Calculated properties

PBEsol predicts that PtPdSi2 in Pmn21 (+1% biaxial strain in the (010) plane) has a DOS within ~0.2 eV of EF of 0.260 states/eV per atom, an energy difference ΔE with respect to the unstrained lattice of 2.529 meV per atom and an average in-plane normal stress (+ tensile, − compressive) of 3.030 GPa.
AM05 predicts that Hg₂P₂Pb in P4̄m2 (pressurized to 3 GPa) has a DOS within ~0.2 eV of EF of 0.417 states/eV per atom.
PBE predicts that InAl in R-3m has a DOS within ~0.2 eV of EF of 0.445 states/eV per atom and an avg. Fermi velocity vF of 13.52 10⁵ m/s.
RPBE predicts that Fe₂Hf in Fd3̄m has a DOS within ~0.2 eV of EF of 0.705 states/eV per atom, a degree of spin polarisation around EF of -2.56 % and a largest atomic spin magnetic moment of 1.842 μB.
PBEsol gives Ba₂Sn₃ in Immm a DOS within ~0.2 eV of EF of 0.567 states/eV per atom.
rVV10 gives CoNiRuSi₆ in I4mm (pressurized to 4.5 GPa) a DOS within ~0.2 eV of EF of 0.368 states/eV per atom.
PBEsol predicts that N₅Nb₃Ta₂ in Cm ((001)-plane biaxial strain: +2%) has a DOS within ~0.2 eV of EF of 0.073 states/eV per atom.
rev-vdW-DF2 gives BiGaI in P3̄m1 (remark: doubtful) a DOS within ~0.2 eV of EF of 0.431 states/eV per atom.
LDA predicts that AlRe₂ in I4/mmm has a DOS within ~0.2 eV of EF of 0.448 states/eV per atom and an avg. Fermi velocity vF of 4.937 10⁵ m/s.
PBEsol gives CoNiSi₂ in Pmm2 (sheared by +3% between the [001] and [010] axes) a DOS within ~0.2 eV of EF of 0.412 states/eV per atom, an avg. Fermi velocity vF of 3.620 10⁵ m/s, a degree of spin polarisation around EF of -24.41 % and a largest atomic spin magnetic moment of 0.281 μB.
r2SCAN gives CoIrRuTa in Pmmm a DOS within ~0.2 eV of EF of 0.808 states/eV per atom and an avg. Fermi velocity vF of 3.992 10⁵ m/s.
PBEsol gives InLi₃ in Fm3̄m a DOS within ~0.2 eV of EF of 0.397 states/eV per atom, an avg. Fermi velocity vF of 8.469 10⁵ m/s, a VRH shear modulus G of 15.78 GPa, an E_VRH of 39.50 GPa, a stiffness matrix element C11 of 35.00 GPa and a stiffness matrix element C12 of 22.33 GPa.
r2SCAN predicts that BaGa2H2 in P-3m1 (+3% uniaxial strain along [0001]) has a DOS within ~0.2 eV of EF of 0.053 states/eV per atom, an energy difference ΔE with respect to the unstrained lattice of 2.678 meV per atom and a σ_uniaxial (tensile > 0) of 1.770 GPa.
LDA predicts that NbSi₂Ti in Pmmm (+3% [010] uniaxial strain) has a DOS within ~0.2 eV of EF of 0.611 states/eV per atom, an avg. Fermi velocity vF of 4.398 10⁵ m/s, an energy difference ΔE with respect to the unstrained lattice of 4.816 meV per atom and a σ_uniaxial (tensile > 0) of 3.180 GPa.
AM05 predicts that Ge₄NiPd₂Pt in Pm ((001)-plane biaxial strain: -0.5%) has a DOS within ~0.2 eV of EF of 0.325 states/eV per atom.
PBE predicts that an atomically thin sheet of SSe₃Zr₂ (lattice parameters set to Mo₂SSe₃ values) (remark: doubtful) has a DOS within ~0.2 eV of EF of 0.525 states/eV per atom.
PBE predicts that CN₂VW₂ in Cm ((010)-plane biaxial strain: -3%) has a DOS within ~0.2 eV of EF of 0.311 states/eV per atom, an energy difference ΔE with respect to the unstrained lattice of 50.02 meV per atom and an average in-plane normal stress (+ tensile, − compressive) of -28.44 GPa.
r²SCAN+rVV10 predicts that CaPd₅ in P6/mmm has a DOS within ~0.2 eV of EF of 0.836 states/eV per atom, a VRH shear modulus G of 57.57 GPa, an E_VRH of 151.3 GPa, a stiffness matrix element C11 of 200.5 GPa, a stiffness matrix element C12 of 94.25 GPa and a stiffness matrix element C13 of 96.03 GPa.
LDA predicts that BeCGeTe in R3m has a DOS within ~0.2 eV of EF of 0.526 states/eV per atom and an avg. Fermi velocity vF of 7.170 10⁵ m/s.
r2SCAN gives Cu3Au-type CdPt₃ a DOS within ~0.2 eV of EF of 0.893 states/eV per atom, an avg. Fermi velocity vF of 4.468 10⁵ m/s, a VRH shear modulus G of 57.60 GPa, an E_VRH of 158.4 GPa, a stiffness matrix element C11 of 262.0 GPa and a stiffness matrix element C12 of 187.1 GPa.
PBEsol gives CuF₂Li in P4/mmm (remark: doubtful) a DOS within ~0.2 eV of EF of 0.191 states/eV per atom.
LDA (VWN)+SOC predicts that a sheet of TiSe2 (-1% biaxial strain in its plane) has a DOS within ~0.2 eV of EF of 0.317 states/eV per atom.
LAK gives cubic NTa a DOS within ~0.2 eV of EF of 0.406 states/eV per atom.
PBE gives In2AsSb in C222 a DOS within ~0.2 eV of EF of 0.417 states/eV per atom.
PBEsol gives an atomically thin sheet of SnTe₄Zr a DOS within ~0.2 eV of EF of 0.331 states/eV per atom.
PBE gives GeSi₅Ti₂V in I4mm (lattice parameters set to VW₂GeSi₅ values) a DOS within ~0.2 eV of EF of 0.652 states/eV per atom.
LDA predicts that AlCoNiTi in P4mm has a DOS within ~0.2 eV of EF of 0.988 states/eV per atom, an avg. Fermi velocity vF of 2.513 10⁵ m/s and a largest atomic spin magnetic moment of 0.000 μB.
revPBE gives Cu₃Pd₃Sn₂ in R3̄m (pressurized to 8 GPa) a DOS within ~0.2 eV of EF of 0.291 states/eV per atom.
rev-vdW-DF2 predicts that MoSe₄Sn in P6̄m2 ((0001)-plane biaxial strain: -2%) has a DOS within ~0.2 eV of EF of 0.386 states/eV per atom, an energy difference ΔE with respect to the unstrained lattice of 6.832 meV per atom and an average in-plane normal stress (+ tensile, − compressive) of -2.527 GPa.
rev-vdW-DF2 predicts that Br₂PtSb₂Zr in Pm has a DOS within ~0.2 eV of EF of 0.407 states/eV per atom.
PBE predicts that AlN₄Ti₃ in Pm3̄m has a DOS within ~0.2 eV of EF of 0.386 states/eV per atom.
r2SCAN predicts that Ge₂NbSi₂Ti in C2 has a DOS within ~0.2 eV of EF of 0.274 states/eV per atom.